{"formula": "hexagonal ordered MoSe₀.₅Te₁.₅", "sg": "#187", "case": "P3m1 ordering, 15% unlike pairs", "xc": "LDA", "remark": "doubtful: it includes the strain energy of another functional's geometry", "energy relative to the P-3m1 order with 20% unlike pairs [meV/atom]": 1.269}
{"formula": "hexagonal ordered WS₀.₅Se₁.₅", "sg": "#187", "case": "P-6m2 ordering, 20% unlike pairs", "xc": "PBE+D3(BJ)", "energy relative to the P-3m1 order with 20% unlike pairs [meV/atom]": -0.002}